hexagonal W3CrS8 (P-6m2), at 300 K by r2SCAN+rVV10 (remark: metallic, and in good metals electrons carry most of the heat; the lattice part leaves out scattering by electrons, so may be too high) => lattice thermal conductivity κ_L in the a direction 160 W/(m K), κ_lat (b axis) 160 W/(m K), lattice thermal conductivity κ_l in the c direction 1.1 W/(m K)
orthorhombic CrY2SbO7 (Imma) by r2SCAN+U and HSE06 => ion-clamped dielectric constant 4.08, ionic permittivity 12.4, n 2.02, optical birefringence 0.046, reflectivity below the band gap 0.114, electronic contribution to the polarizability 16.0 Å³ per formula unit
CuZn2MnS4 (I-42m) by r2SCAN meta-GGA => largest phonon frequency in the Brillouin zone 340 cm-1, phonon band centre 205 cm-1, θ_D (from mean phonon frequency) 394 K, largest frequency gap in the phonon band structure 45 cm-1, zero-point energy (ZPE) 38.2 meV/atom, isochoric specific heat capacity (298 K) 0.480 J/(g K)
cubic Ga5CuO8 (F-43m) by r2SCAN meta-GGA => nearest-neighbour bond length d(Ga–O) 1.92 Å, nearest-neighbour bond length d(Cu–O) 1.99 Å
galena (PbS) (Fm-3m), free carriers (electrons) by HSE06 with spin–orbit coupling => Seebeck coefficient α for a doping density of 1e+18/cm³ at 900 K -37 uV/K, Seebeck coefficient α for a doping density of 1e+19/cm³ at 900 K -222 uV/K, Seebeck coefficient α for a doping density of 1e+20/cm³ at 900 K -148 uV/K
orthorhombic SnSr2SeS3 (Ama2) by r2SCAN and r2SCAN+rVV10 (remark: signs depend on the cell's orientation) => electro-optic tensor element r42 3.24 pm/V, electro-optic tensor element r23 2.56 pm/V, electro-optic tensor element r13 -2.49 pm/V, electro-optic tensor element r51 -1.61 pm/V, electro-optic tensor element r33 1.47 pm/V
CsMnCl3 (R-3m), at 300 K by r2SCAN+U+rVV10 => phonon thermal conductivity 0.79 W/(m K), κ_L (isotopically pure) 0.80 W/(m K), lattice thermal conductivity at a crystallite size of 100 nm 0.71 W/(m K), phonon thermal diffusivity D_ph 0.55 mm²/s, constant-volume heat capacity 1.45 MJ/(m³ K), heat-capacity-weighted phonon–phonon linewidth in per cent of frequency 6.2
D03 Ta3W (Fm-3m), at 300 K by r2SCAN meta-GGA => median mean free path of heat-carrying phonons 84 nm, median velocity of the phonons responsible for heat conduction 2.0 km s⁻¹, median heat-carrier lifetime 35 ps
monoclinic CdMg2Te3 (Cc) by r2SCAN+rVV10 and r2SCAN (remark: signs depend on the cell's orientation) => e11 coefficient 0.11 C/m2, e12 coefficient -0.11 C/m2, e13 coefficient 0.00 C/m2, e15 coefficient 0.08 C/m2, e24 coefficient 0.08 C/m2, e26 coefficient -0.10 C/m2
monoclinic MnZn2TeO6 (C2/c), at 300 K by r2SCAN+U => frequency below which phonons contribute 50% of κ_L in 100 nm grains 67 cm-1, frequency below which phonons contribute 90% of κ_L in 100 nm grains 171 cm-1
Heusler Zn2AuAg by r2SCAN meta-GGA => critical temperature T_c (Coulomb pseudopotential μ* = 0.10) 0.63 K, critical temperature T_c (Coulomb pseudopotential μ* = 0.16) 0.14 K
tetragonal Ag5PO4Se (P4/nmm) by r2SCAN meta-GGA => u_rms,∥c(Se, 298 K) 0.099 Å, rms displacement of Se perpendicular to c at 298 K 0.111 Å
K2PdCl4 (P4/mmm) by r2SCAN+rVV10 => averaged K self-IFC 33 N/m, averaged Pd self-IFC 227 N/m, averaged Cl self-IFC 80 N/m
orthorhombic PbFeO4B (Pnma), at 300 K by r2SCAN+U => lattice thermal conductivity κ_L in the a direction 2.1 W/(m K), κ_lat (b axis) 4.0 W/(m K), lattice thermal conductivity κ_l in the c direction 2.8 W/(m K)
orthorhombic ZnCaSrSbAs (Cmc2_1), at 300 K by r2SCAN+rVV10 => median mean free path of heat-carrying phonons 17 nm, median velocity of the phonons responsible for heat conduction 1.9 km s⁻¹, median heat-carrier lifetime 9.2 ps
tetragonal TiBa2Si2O8 (P4bm), hole-type charge carriers by HSE06 with spin–orbit coupling => Seebeck coefficient α for a doping density of 1e+18/cm³ at 900 K 828 uV/K, Seebeck coefficient α for a doping density of 1e+19/cm³ at 900 K 630 uV/K, Seebeck coefficient α for a doping density of 1e+20/cm³ at 900 K 431 uV/K, Seebeck coefficient α for a doping density of 1e+21/cm³ at 900 K 232 uV/K